We ran r2SCAN meta-GGA on a neutral Se vacancy (next to 4 Zn) in orthorhombic Hg3Zn3Se2Te4 (Pmm2, no. 25) (24-site supercell) and found that its mean radial shift ⟨Δr⟩ of the defect's first neighbours (negative if inward) is -0.302 Å and its maximum host-atom displacement Δr_max is 1.501 Å.
We ran r2SCAN meta-GGA on a neutral Au vacancy in hexagonal ordered Ba0.5Sr0.5Au2 (P6/mmm, no. 191) (24-site supercell) and found that its mean radial shift ⟨Δr⟩ of the defect's first neighbours (negative if inward) is -0.097 Å and its maximum host-atom displacement Δr_max is 0.100 Å.